{"formula": "OH-terminated amorphous InGaZnO4 (6.9 OH nm⁻²)", "case": "band of the Ga-O stretch of OH bonded to Ga (one mode per cell) at the reacting site after the step O-H* + O-ZnEt* → (O)2Zn* + C2H6 (earlier: ZnEt2 binds at O-H and loses Et as C2H6), cell area 1.2 nm²", "xc": "rev-vdW-DF2", "remark": "one small patch, and a learned potential made the glass; the product may have lower forms", "average length of the stretching bonds [Å]": 1.836}
{"formula": "wet-etch step in which aqueous HF2⁻ breaks the Ga-N bond of the GaN cluster model GaCl2(H2O)-NHGa(OH)2(H2O)", "case": "with 3 extra explicit water molecules and 1 M etchant, route where the new group first attaches to the metal", "xc": "PBE0-D3(BJ)/SMD//B3LYP-D4", "remark": "this method missed its lab check; the metal has fewer neighbors than in many solids, so may react far more easily than its film; the metal may hold too few waters; ωB97M-V's barriers on metals are below measured ones; forms with a further bridge, which can be much lower, were left out", "ΔG‡ at 25 °C (maximum rise in G from the reactants or any prior minimum) [kJ/mol]": 52.6, "common logarithm of the transition-state theory (TST) rate per bond per second in 1 molar etchant at 25 °C": 3.6}
{"formula": "cubic In2O3", "case": "vacancy–hafnium complex (Vac(O)–Hf(In)), indium site having 6 oxygen neighbours, mean distance 2.19 Å, excess of spin-up over spin-down worth 1 μB at charge +2 and 0 μB at charge +1", "xc": "HSE06", "remark": "the pair isn't bound at some charges; the host also self-traps holes; such energies were too low in their lab check", "photon energy of vertical emission on hole capture at charge +1, if radiative [eV]": 1.59}
{"formula": "amorphous indium zinc oxide with an atomic In:Zn ratio of 1:3", "case": "In atom (with a share of the trapped electrons; neighbours O at 2.16, 2.23, 2.25, 2.37 and 2.56 Å; nearest metal Zn at 2.91 Å; 3.02 Å from the defect) at interstitial H (charge -1; as a hydroxyl; nearest metals In at 2.4 Å, In at 2.5 Å, Zn at 2.6 Å, Zn at 2.8 Å and In at 3.0 Å)", "xc": "r2SCAN ΔSCF", "remark": "not checked against measurements; a learned potential made the glass; it may ionize in a larger cell; metals trap two of the electrons, and in HSE06 such forms are almost never as stable as charge +1; without the cell's charged background, about 0.2 eV higher per unit of positive charge", "In 3d chemical shift in binding energy, referenced to the average of all In sites in the defect-free film [eV]": -0.46}
{"formula": "amorphous oxide with a metal composition of In:Ga:Zn = 2:3:1", "case": "O atom (bonded to 2 In, 1 Ga and 1 Zn at 1.88 to 2.26 Å), defect-free, melt-quenched sample 6", "xc": "HSE06 on r2SCAN geometries", "remark": "such values missed their lab check; a learned potential made the glass", "oxygen-17 quadrupolar coupling C_Q [MHz]": -1.62}
{"formula": "monoclinic Hf0.5Zr0.5O2 (P21/c) alloyed with Y and P at 6.25% and 6.25% of the metal sites, respectively", "case": "unstressed, disorder represented by a single Hf14Zr14Y2P2O64 quasirandom cell", "xc": "PBEsol", "remark": "not checked against measurements", "minimum pseudocubic lattice parameter [Å]": 5.164, "intermediate pseudo-cubic cell parameter [Å]": 5.169, "largest pseudocubic lattice parameter [Å]": 5.358}
{"formula": "Ga2O3 in the amorphous phase", "case": "O atom (bonded to 3 Ga; 2.45 Å from the defect) at an O vacancy holding one H (charge +1; as H on metal; the missing O was bonded to 3 Ga; nearest metals Ga at 2.0 Å, Ga at 2.0 Å, Ga at 2.2 Å, Ga at 3.1 Å and Ga at 3.3 Å)", "xc": "HSE06 on r2SCAN geometries", "remark": "such values missed their lab check; a learned potential made the glass", "oxygen-17 quadrupolar coupling C_Q [MHz]": 6.23}
{"formula": "hydroxylated wurtzite ZnO(0001) (5.6 bridging OH/nm²)", "case": "O atom (in C2H7O3Sn; bonded to C and Sn) of the adsorbed product of the step O-Sn(OMe)3* + H2O → O-Sn(OH)(OMe)2* + MeOH (earlier: Sn(OMe)4 monomer binds at O-H and loses OMe as MeOH), adsorbate coverage of 0.92 per nm²", "xc": "r2SCAN ΔSCF on r2SCAN+rVV10 geometries", "remark": "its lab check passed, but had no case like this; the slab has an unscreened polarization field; the slab's own field lowers the top's lines by roughly 0.2 eV against the substrate's; the product may have lower forms", "O 1s BE (vs. E_vac of the adsorbate-free surface, one-point calibration to experiment) [eV]": 534.25, "binding energy offset of the oxygen 1s photoemission peak from the substrate's own peak [eV]": 0.97, "initial-state contribution to the substrate-referenced oxygen 1s binding-energy shift [eV]": -0.07}
{"formula": "α-quartz SiO2", "sg": "P3221", "case": "Hf on Si's site next to Hf on Si's site, charge -1, spin 1/2, about C1 symmetry, nucleus: Hf with 4 O at 1.93 to 1.96 Å, part of the defect, 3.04 Å from the atom with the most spin", "xc": "HSE06", "Voronoi spin population of the atom [electrons]": 0.247, "atomic s spin population ρ_s (PAW sphere) [electrons]": 0.005, "integrated p spin density inside the atomic PAW sphere [electrons]": 0.010, "atomic d spin population ρ_d (PAW sphere) [electrons]": 0.110}
{"formula": "Nb", "sg": "Im-3m", "case": "Ar on Nb's site at the 1/2⟨111⟩ edge dislocation, b = 1/2⟨111⟩, ξ ∥ ⟨112⟩, (110) glide plane, defect repeated periodically every 8.0 Å along the line", "xc": "RPBE on PBEsol geometries", "remark": "the same calculation in r2SCAN missed its lab check in other metals", "E_b to the dislocation, positive if attractive [eV]": 1.20}
{"formula": "hydroxylated α-Al2O3(0001), with 15.3 bridging OH per nm²", "case": "C atom (in a molecule with no bond to the surface; bonded to 2 H and 2 C; one of 2 alike) of intact adsorbed Ru(EtCp)2, coverage 0.73 per nm²", "xc": "PBEsol ΔSCF on r2SCAN+rVV10 geometries", "remark": "not checked against measurements", "core-level C 1s binding-energy shift (relative to C bonded to 2 H and 2 C in gaseous Ru(EtCp)2) [eV]": -0.77}
{"formula": "Nb_3/ML-WS2 (ML = monolayer)", "case": "most stable cluster geometry obtained, surface reaction not included", "xc": "r2SCAN+rVV10", "remark": "this method missed its lab check", "formation energy per atom with respect to bulk metal [eV]": 3.01, "average binding energy per atom of the supported cluster, free-atom reference (positive = bound) [eV]": 3.75}